| Crystal | System | Functional | Remark | Energy referenced to the polar Pca21 structure [meV per formula unit] |
|---|---|---|---|---|
| monoclinic ZrO<sub>2</sub>, space group P21/c, doped with bismuth (6.25% of cation sites) and containing 1.56% compensating oxygen vacancies | zero pressure, one Zr<sub>30</sub>Bi<sub>2</sub>O<sub>63</sub> SQS | DFT-LDA | not checked against measurements | -21.8 |
| monoclinic Hf<sub>0.5</sub>Zr<sub>0.5</sub>O<sub>2</sub>, space group P21/c, doped with iron (6.25% of cation sites) and containing 1.56% compensating oxygen vacancies | zero pressure, one Hf<sub>15</sub>Zr<sub>15</sub>Fe<sub>2</sub>O<sub>63</sub> SQS | r2SCAN+rVV10 | not checked against measurements | -41.4 |
| antipolar orthorhombic ZrO<sub>2</sub> (space group Pbca) in which gallium substitutes for 12.5% of the cations and fluorine for 6.25% of the anions | zero pressure, one Zr<sub>28</sub>Ga<sub>4</sub>O<sub>60</sub>F<sub>4</sub> SQS | DFT-LDA | not checked against measurements | 8.3 |
| tetragonal P42/nmc phase of ZrO<sub>2</sub> with Gd (6.25% of cation sites) and Ce (3.12% of cation sites), charge-balanced by vacancies on 1.56% of the O sublattice | zero pressure, one Zr<sub>29</sub>Gd<sub>2</sub>CeO<sub>63</sub> SQS | r²SCAN | the same calculation in r2SCAN+rVV10 missed its lab check | 1.7 |
| HfO<sub>2</sub> in the orthorhombic Pbcn structure with 18.8% Ga on the cation sublattice and 4.69% charge-compensating vacancies on the O sublattice | zero pressure, one Hf<sub>26</sub>Ga<sub>6</sub>O<sub>61</sub> SQS | r2SCAN+rVV10 | not checked against measurements | 26.9 |
| tetragonal P42/nmc phase of HfO<sub>2</sub> with Gd (6.25% of cation sites) and Si (3.12% of cation sites), charge-balanced by vacancies on 1.56% of the O sublattice | zero pressure, one Hf<sub>29</sub>Gd<sub>2</sub>SiO<sub>63</sub> SQS | HSE06 on r2SCAN+rVV10 geometries | the same calculation in r2SCAN+rVV10 missed its lab check; the tetragonal cell is distorted, and is tetragonal only on average | -13.4 |
| P21/c HfO<sub>2</sub> co-doped with 6.25% Sc on the cation sublattice and 3.12% F on the anion sublattice | zero pressure, one Hf<sub>30</sub>Sc<sub>2</sub>O<sub>62</sub>F<sub>2</sub> SQS | GGA-PBEsol | not checked against measurements | -59.3 |
| monoclinic (P21/c) ZrO2 with Sn on 3.12% of the cation sites and uncompensated vacancies on 3.12% of the O sites | stress-free, one quasi-random Zr31SnO62 cell | DFT-LDA | not checked against measurements | -40.9 |
| monoclinic HfO<sub>2</sub>, space group P21/c, doped with beryllium (6.25% of cation sites) and containing 3.12% compensating oxygen vacancies | zero pressure, one Hf<sub>30</sub>Be<sub>2</sub>O<sub>62</sub> SQS | r²SCAN | not checked against measurements | -66.7 |
| (In, Nb) co-doped monoclinic ZrO<sub>2</sub> (P21/c) with 12.5% In and 12.5% Nb on the cation sites | zero pressure, one Zr<sub>24</sub>In<sub>4</sub>Nb<sub>4</sub>O<sub>64</sub> SQS | HSE06 on r2SCAN+rVV10 geometries | not checked against measurements | -47.9 |
| antipolar orthorhombic (Pbca) ZrO2 with Co on 9.38% of the cation sites and compensating vacancies on 4.69% of the O sites | stress-free, one quasi-random Zr29Co3O61 cell | HSE06 on r2SCAN+rVV10 geometries | not checked against measurements | -12.3 |
| Hf<sub>0.5</sub>Zr<sub>0.5</sub>O<sub>2</sub> in the tetragonal P42/nmc structure with Mn replacing 3.12% of the cations, charge-balanced by vacancies on 1.56% of the O sites | zero pressure, one Zr<sub>16</sub>Hf<sub>15</sub>MnO<sub>63</sub> SQS | GGA-PBEsol | the same calculation in r2SCAN+rVV10 missed its lab check | 37.8 |